Crystal; Symmetry; System; Functional; Remark; Result
Ge2BiNbO6; R3; -; r²SCAN+rVV10; -; "length of lattice vector a 5.396 Å; ρ 5.713 g cm⁻³; average nearest-neighbor distance 1.994 Å"
Ag2CuPd3; P-3m1; -; HSE06; -; formation enthalpy -0.10 eV/atom
ordered ZrGe0.5Sn0.5O4; I-4; -; PBEsol; -; formation enthalpy -2.61 eV/atom
SnZr2HfO8; P-42m; -; r2SCAN; -; computed band-gap energy 4.44 eV
delta-Al3Ni2; P-3m1; -3% uniaxial strain along [11-20], other dimensions held; HSE06; without LO-TO splitting; maximum zone-center phonon frequency (no LO-TO splitting) 399 cm-1
Li3Ni; P4/mmm; -; HSE06; doubtful: it relaxed to a cell whose proportions differ from the given one's by over 8%; lowest zone-center optical phonon frequency (negative if imaginary) 116.4 cm-1
Mo6Ta2Ti; P-31m; -; EAM (force field); -; lowest zone-center optical phonon frequency (negative if imaginary) 87.97 cm-1
WNbSSe3; P3m1; +0.8% biaxial strain in the (0001) plane; r²SCAN+rVV10; -; D(E) averaged from about 0.2 eV below to about 0.2 eV above EF 0.510 states/eV per atom
BaSr2S3; Immm; -; PBEsol; -; "harmonic mean of the directional hole effective masses 0.735 m_e; isotropic shear modulus μ (Hill approximation) 17.38 GPa; VRH Young's modulus 45.74 GPa; Poisson's ratio (Hill) 0.316; longitudinal acoustic velocity (polycrystalline average) 4.124 km/s"
Mn2BaPAs; I4mm; -; SevenNet-0 (machine-learned potential); -; "isotropic shear modulus μ (Hill approximation) 30.35 GPa; VRH Young's modulus 77.53 GPa; elastic stiffness coefficient c11 106.7 GPa; elastic stiffness coefficient c12 27.54 GPa; elastic stiffness coefficient c13 44.23 GPa; elastic stiffness coefficient c33 78.24 GPa"
BeCd2Zn2Te5; Imm2; -; r²SCAN+D3(BJ)-ATM+SOC; doubtful: it includes the strain energy of another functional's geometry; formation enthalpy -0.48 eV/atom
ordered SrZr0.5Ti0.5O3; C2/m; +1.6% biaxial strain in the (001) plane, other dimensions held; PBEsol; -; total (electronic + ionic) dielectric constant 168.7
Al2CuPtAg2; C2; -; r2SCAN; doubtful: the cells may differ in a second way, such as a distortion that only some of them made, so their differences needn't come from the stated change; volume 15.4 Å³/atom
Pt2Ti3Si; P4/mmm; -; optB88-vdW; without LO-TO splitting; maximum zone-center phonon frequency (no LO-TO splitting) 344 cm-1
AgRh2Ca2; Immm; -; PET-OMAD-S (machine-learned potential); -; bulk elastic modulus 83 GPa
HgAu2SiSSe3; Cm; -; PBEsol; doubtful: it relaxed to a cell whose proportions differ from the given one's by over 8%; formation enthalpy -0.16 eV/atom
ordered Al0.8Ga0.2N; Immm; -1.2% biaxial strain in the (001) plane; r2SCAN; -; "lowest zone-center optical phonon frequency (negative if imaginary) 176.7 cm-1; average electronic part of the relative permittivity 5.085; static refractive index n(0) averaged over directions 2.255"
Zn3HgCd2S6; P3m1; -; PET-OMat-S (machine-learned potential); -; volume 23.2 Å³/atom
ZrGaSe; P4/nmm; -; r2SCAN; -; formation enthalpy -1.09 eV/atom
VTl2F6; Fm-3m; +1.6% uniaxial strain along [111], other dimensions held; PBEsol+SOC; -; "maximum spin magnetic moment on a single atom 0.961 Bohr magnetons; max. abs. orbital moment on a single atom 0.069 Bohr magnetons"
Mo4WNb; P3m1; -; HSE06; -; volume 15.8 Å³/atom
SnHfSi2O8; P2/m; -; r2SCAN; -; "ρ 6.666 g cm⁻³; average nearest-neighbor distance 1.838 Å; length of lattice vector a 4.511 Å; cell parameter along the b axis 2.948 Å; lattice parameter c 9.020 Å; lattice angle β of the conventional cell 91.61 °"
SrMgPt2Si2; P-3m1; -; PBEsol; -; "elastic stiffness coefficient c33 119.5 GPa; elastic stiffness coefficient c44 34.03 GPa; directionally averaged bare plasma frequency 5.530 eV; basal-plane Drude plasma energy ħω_p 6.649 eV; c-axis Drude plasma frequency 1.827 eV; directionally averaged resistivity–mean free path product 13.20 10⁻¹⁶ Ω m²"
NbW2Mo9; Immm; +1.5% biaxial strain in the (010) plane; HISS; -; "D(E) averaged from about 0.4 eV below to about 0.4 eV above EF 0.390 states/eV per atom; mean biaxial stress (tension positive) 7.030 GPa"
Cu2ZnAu3Ni6; C2/m; -; PET-OMat-S (machine-learned potential); -; volume 12.9 Å³/atom
La6SbPSe4; C2/m; -; WC; doubtful: it includes the strain energy of another functional's geometry; formation enthalpy -1.85 eV/atom
Ni2YGe2; Fmmm; -; PET-OMat-S (machine-learned potential); -; volume 16.2 Å³/atom
In3Zr; I4/mmm; -1.2% biaxial strain in the (001) plane; PBEsol; -; volume 21.4 Å³/atom
ZrSc2Fe3Pt6; C2/m; -; HISS; -; "D(E) averaged from about 0.4 eV below to about 0.4 eV above EF 0.249 states/eV per atom; spin polarization ratio near the Fermi energy -26.23 %; maximum spin magnetic moment on a single atom 3.382 Bohr magnetons; energy of mixing ΔE_mix (reference states: ScFePt2 and ZrFePt2, both in space group P4/mmm) -5.943 meV atom⁻¹"
Ti2O; Pnnm; -; PET-OMat-S (machine-learned potential); -; volume 12.2 Å³/atom
LiScSTe; R-3m; -; TASK; -; harmonic mean of the directional hole effective masses 1.062 m_e
InZrSc2; P4/mmm; -; PBEsol; without LO-TO splitting; maximum zone-center phonon frequency (no LO-TO splitting) 213 cm-1